## bare W(110), reaction [C2H5O]* + MoCl5 → Cl* + [C2H5O]MoCl4 at a full inhibitor layer of ethanol (bound by EtOH → C2H5O* + ½ H2; 6.7 per nm²), 1.48 nm² cell, gas at 10 Pa
transition-state theory on optB88-vdW//r²SCAN+rVV10 results
remark: not checked against measurements; a lower path may exist; each molecule is taken to wait as the bound ion; from a constrained structure, not a true saddle; the adsorbed precursor is ionized, so this holds only at about one per cell; with estimated vibrations
Arrhenius activation energy at 400 °C, relative to the adsorbed state: 1.79 eV
log10 of the surface reaction rate constant relative to the adsorbed state, k in s⁻¹, T = 400 °C: -2.0